Calculated properties

(CH3)3CNH2 adsorbed on Ru(0001) precovered with 1.3 hfac per nm² (1.59 nm² cell, hfac: hexafluoroacetylacetonate) was studied in rev-vdW-DF2 (remark: this method missed its lab check on clean surfaces), where its chemisorption or physisorption energy (negative if bound) equals -2.07 eV.